Within r2SCAN, Ca3Zn4Ga7 (space group Immm) is found to have a shear modulus of 41 GPa and a Young's modulus (Y) of 102 GPa. Within r2SCAN, Sc4Ru2ZnGa (space group P4/mmm) is found to have a shear modulus of 46 GPa and a Young's modulus (Y) of 122 GPa. Within r2SCAN, Fe3AlN4 (space group P-4m2) is found to have a shear modulus of 75 GPa and a Young's modulus (Y) of 198 GPa. Within r2SCAN+rVV10, LiAl5Te4 (space group I-4) is found to have a shear modulus of 20 GPa and a Young's modulus (Y) of 50 GPa. Within r2SCAN+rVV10, ZnGaIO6 (space group P321) is found to have a shear modulus of 77 GPa and a Young's modulus (Y) of 202 GPa. Within PBEsol, Ni4Zn3Ga (space group I4/mmm) is found to have a shear modulus of 69 GPa and a Young's modulus (Y) of 182 GPa. Within r2SCAN, Pb3HfO8 (space group P2) is found to have a shear modulus of 55 GPa and a Young's modulus (Y) of 145 GPa. Mg3PN (space group Pnma) was studied in r2SCAN, where its shear modulus equals 76 GPa and its Young's modulus (Y) equals 180 GPa. Ca2ZnSn (space group Fm-3m) was studied in r2SCAN, where its shear modulus equals 31 GPa and its Young's modulus (Y) equals 73 GPa. Within r2SCAN, Zr6In4C3H2 (space group P-3m1) is found to have a shear modulus of 62 GPa and a Young's modulus (Y) of 157 GPa. Within r2SCAN+rVV10, Ag4WS5 (space group I-4) is found to have a shear modulus of 8 GPa and a Young's modulus (Y) of 23 GPa. Within LDA, ZrNi4Sb2 (space group P42/mnm) is found to have a shear modulus of 50 GPa and a Young's modulus (Y) of 138 GPa. Within r2SCAN+U+rVV10, MnP4O11 (space group Cmme) is found to have a shear modulus of 15 GPa and a Young's modulus (Y) of 39 GPa. Within r2SCAN, HfCo3B2 (space group P6/mmm) is found to have a shear modulus of 176 GPa and a Young's modulus (Y) of 435 GPa. Within r2SCAN, YZr2CN2 (space group P4/nmm) is found to have a shear modulus of 158 GPa and a Young's modulus (Y) of 381 GPa. Within r2SCAN+rVV10, PdRuSbTe3 (space group P21) is found to have a shear modulus of 55 GPa and a Young's modulus (Y) of 141 GPa. Li2BaBi4O12 (space group C2/m) was studied in r2SCAN+rVV10, where its shear modulus equals 36 GPa and its Young's modulus (Y) equals 93 GPa. Within r2SCAN+rVV10, InGa3Sb2As2 (space group P21) is found to have a shear modulus of 35 GPa and a Young's modulus (Y) of 89 GPa. Within r2SCAN, Zr2Fe3Ni (space group P1) is found to have a shear modulus of 77 GPa and a Young's modulus (Y) of 195 GPa. Within r2SCAN+rVV10, Ga6Te5Se (space group P-62m) is found to have a shear modulus of 17 GPa and a Young's modulus (Y) of 42 GPa. Within r2SCAN, V9Te8 (space group P3m1) is found to have a shear modulus of 37 GPa and a Young's modulus (Y) of 94 GPa. CuIn5Se4S4 (space group F-43m) was studied in r2SCAN+rVV10, where its shear modulus equals 23 GPa and its Young's modulus (Y) equals 62 GPa. Within r2SCAN, Ba2TaN3 (space group C2/c) is found to have a shear modulus of 31 GPa and a Young's modulus (Y) of 81 GPa. Within r2SCAN, Mg3Pt6HgGa2 (space group I4/mmm) is found to have a shear modulus of 59 GPa and a Young's modulus (Y) of 159 GPa.